With DFT-r2SCAN, we obtain for Ba3MgO4 [P4/nmm] an atomic volume of 18.2 Å³ per atom.